DFT results

| Compound | Symmetry | Method | Computed band gap [eV] |
|---|---|---|---|
| tetragonal B2 Co2 Mo1 | I4/mmm, No. 139 | GAM | 0.0 |
| monoclinic Ca1 I6 Th1 | C2/m, No. 12 | HSE06+D3(BJ) | 3.4 |